Calculations on NiGe in Pnma (MnP prototype, b < a < c setting, pure shear stress on (010) along [001], other strains free to relax) with r2SCAN yield a d_min(Ni–Ni) at peak stress (neighbor pairs of the unstrained lattice) of 2.68 angstrom, a maximum Ni-Ni distance at maximum stress among pairs that are neighbors at zero strain of 3.08 angstrom, a smallest nickel–germanium separation at maximum stress between atoms that were neighbours at zero strain of 2.33 angstrom and a largest separation of initially neighbouring nickel and germanium atoms at the highest stress reached of 2.48 angstrom.